Computed values

crystal; symmetry; case; theory; avg. distance from Se to its 6 NNs [angstrom]
Pb4Cd2Se3S3; Pmmm; 1 + 1 superlattice; HSE06 hybrid DFT; 2.963